Calculated properties

We ran PBEsol on r2SCAN geometries on Te solute atom at an C lattice site, coherent TB on (111), in C [Fd-3m, cubic] (net charge 0 e) (remark: not checked against measurements; a lower structure may be missing) and found that its segregation energy (on the site nearest the fault plane, negative if bound) is -0.385 eV and its segregation energy (on the lowest site near the fault, negative if bound) is -0.539 eV.
We ran HSE06 on interstitial H near the interfaces of SiO2 on 4H-SiC(0001) and (000-1) (0.3 Å into the amorphous SiO2 from interface 2, the C face, (000-1), of 4H-SiC against SiO2, bonded to 1 C + 1 Si at charge +1, bonded to 1 Si at charge -1) (remark: one site in one model; not converged with the cell's size; its depth differs with its charge; this method missed its lab check) and found that its transition level above valence band of 4H-SiC (0/-1) is 2.02 eV, its transition level below conduction band of 4H-SiC (0/-1) is 1.12 eV, its transition level above valence band of amorphous SiO2 (0/-1) is 4.35 eV and its transition level below conduction band of amorphous SiO2 (0/-1) is 3.12 eV.
When the gas-phase dissociation InMe2Et → InMeEt + CH3 is calculated with ωB97M-V//ωB97X-D3(BJ) (remark: not checked against measurements), the bond dissociation energy at 0 K is 2.72 eV.
When the Cu–C complex (Cu_i–C_O) in monoclinic HfO2 [P21/c, monoclinic] (charge-state-specific ground-state geometry) is calculated with HSE06 (remark: not checked against measurements), the transition level above valence band (0/-1) is 2.88 eV, the pressure coefficient of the transition level's height above the valence band (0/-1) is 9 meV/GPa and the pressure coefficient of the transition level's depth below the conduction band (0/-1) is -9 meV/GPa.